Calculated properties

V3ReS8 (P-6m2), under 1.5 GPa pressure
functional: PBE+D3(BJ)
magnetic moment: 0.2 μB/atom

Fe4Co3Pd (Im-3m), uniaxial strain ∥ [111]: +3%
functional: DFT-LDA
magnetic moment: 2.0 μB/atom

MnFeGaAs (P21), under biaxial strain of +1.5% in the (010) plane
functional: DFT (PBEsol)
magnetic moment: 0.8 μB/atom

TiTaCo8Cu2 (R3m), uniaxial [0001] strain of -3%, laterally clamped
functional: DFT (PBE)
remark: doubtful
magnetic moment: 0.5 μB/atom

ScBiFe2O6 (R3), FM state
functional: DFT (PBE)
magnetic moment: 1.0 μB/atom

Rb4CoGe2O7 (P-1)
functional: PBE+U
magnetic moment: 0.2 μB/atom

AgFeMn2O6 (R3)
functional: DFT (PBEsol)
magnetic moment: 0.1 μB/atom

infinite-layer SrFeO2, antiferromagnetic order between adjacent (100) planes
functional: DFT (PBE)
magnetic moment: 0.0 μB/atom

Ti3MoRuCo (P4mm)
functional: DFT-LDA
magnetic moment: 0.0 μB/atom

La2MnFeO6 (Fm-3m)
functional: DFT (PBEsol)
magnetic moment: 0.7 μB/atom

CoNiTi2O6 (R3), uniaxial strain ∥ [0001]: +1%
functional: DFT (PBEsol)
magnetic moment: 0.5 μB/atom

NiPt3Pd2Au2 (Fmm2)
functional: AM05
magnetic moment: 0.2 μB/atom

TaNb3Co8 (R3m)
functional: DFT (PBEsol)
magnetic moment: 0.2 μB/atom

NiVAs2 (Pmn21), +1.6% uniaxial strain along [100]
functional: DFT-LDA
magnetic moment: 0.0 μB/atom

MnFe2Co (Pmmm), uniaxial [100] strain of -2.25%, laterally clamped
functional: DFT (PBE)
magnetic moment: 2.0 μB/atom

BiFeO2S (P4mm), uniaxial [110] strain of +4.5%, laterally clamped
functional: DFT (PBE)
magnetic moment: 0.0 μB/atom

CrFeCo4Ge2 (R-3m), on the lattice of CrFeRh4Ge2
functional: DFT (PBE)
magnetic moment: 1.3 μB/atom

Ba2Sr2Ni3F14 (P-62m)
functional: PBE+U
magnetic moment: 0.1 μB/atom

NbCo (Pm-3m), uniaxial strain ∥ [111]: +1%
functional: AM05
magnetic moment: 0.0 μB/atom

Mn6AlSnC2 (P4/mmm)
functional: LDA (VWN)
magnetic moment: 0.7 μB/atom

TiSnS3Se (P3m1)
functional: PBE+D3(BJ)
magnetic moment: 0.0 μB/atom

BaFe2HfO6 (R3)
functional: DFT (PBEsol)
magnetic moment: 0.0 μB/atom

NbMo2ReS8 (P-6m2), -2.25% biaxial strain in the (0001) plane
functional: DFT-LDA
magnetic moment: 0.0 μB/atom

TiCu3O4 (P2/m), under 1.5 GPa pressure
functional: DFT (PBEsol)
magnetic moment: 0.1 μB/atom

CdSmPd (P-62m)
functional: LDA (VWN)
magnetic moment: 2.0 μB/atom

Nb2TiVS8 (Cm), +3% biaxial strain in (001), no Poisson relaxation
functional: hybrid DFT (HSE06)
magnetic moment: 0.2 μB/atom

CrVO3 (R3c), under biaxial strain of -0.5% in the (0001) plane
functional: DFT (PBEsol)
magnetic moment: 0.2 μB/atom

CrTaNbC3 (Amm2), antiferromagnetic order between adjacent (100) planes
functional: DFT (PBE)
magnetic moment: 0.0 μB/atom

HgMnGaF6 (P321)
functional: PBE+U
magnetic moment: 0.5 μB/atom

Mn2OF5 (Pc)
functional: PBE+U
magnetic moment: 0.9 μB/atom

SrCdRuO4 (I4mm)
functional: DFT (PBEsol)
remark: doubtful
magnetic moment: 0.0 μB/atom

CoS2 (Pa-3), FM state
functional: DFT (PBE)
magnetic moment: 0.3 μB/atom
measured: CoS2 (Pa-3): saturation moment per atom 0.31 μB